Simulation summary

Na2WO4 (Fd-3m)
functional: HSE
calculated direct gap E_g^dir: 6.76 eV

tetragonal MgCaBa (I4mm)
functional: r²SCAN
remark: the magnetic order is undecided
largest atom-resolved magnetic moment: 0.03 μB
saturation magnetization: 0.01 T
absolute DOS spin polarization at E_F: 21 %
energy by which FM order is favored over the best competing order: 2 meV per magnetic atom

MgAl2O4 spinel (Fd-3m), temperature: 300
functional: r²SCAN
highest directional κ_L at room temperature (r2SCAN): 35.79 W m-1 K-1
average LTC at room temperature excluding isotope scattering, from r2SCAN Boltzmann transport calculations: 36.23 W m-1 K-1
fractional four-phonon contribution to the inverse lifetime of heat-carrying phonons at room temperature from Boltzmann transport theory at the r2SCAN level: 2.7 %
phonon mean-free-path at a normalised accumulated thermal conductivity of 0.5 at room temperature (Peierls–Boltzmann equation, r²SCAN): 87.2 nm
lattice contribution to the thermal conductivity along a at room temperature (Boltzmann transport, r2SCAN functional): 35.79 W m-1 K-1
b-axis lattice thermal conductivity at room temperature from the Boltzmann transport equation with r2SCAN: 35.79 W m-1 K-1
observed: thermal conductivity = 14.6 W/(m K) (spinel, 298 K)

hexagonal Hf2YN3 (P6_3mc)
functional: r²SCAN
net magnetization: 0.0 μB per atom

tetragonal Zr2ScN3 (I4/mmm)
functional: r²SCAN
Allen-Dynes logarithmic average frequency ω_ln calculated with the r2SCAN functional: 35.0 meV
intrinsic London penetration depth calculated with r²SCAN: 35 nm
coherence length ξ of the defect-free superconductor calculated with the r2SCAN functional: 203 nm
r2SCAN superconducting gap anisotropy on the Fermi surface: 76 %
electron–phonon coupling constant times mean square phonon energy in r2SCAN: 1016 meV²

monoclinic Nb2TiC3 (C2/m)
functional: r2SCAN+rVV10
net magnetization: 0.0 μB per atom

Fe6Ge5 (C2/m)
functional: r²SCAN
crystallographic density D_x: 8.00 g/cm3
formation energy with respect to competing phases: 103 meV atom⁻¹
atomisation energy per atom: 4.26 eV/atom
density of states at the Fermi energy: 0.42 per eV per atom

tetragonal CdCu2GeTe4 (I-42m)
functional: r²SCAN
bulk elastic modulus: 51 GPa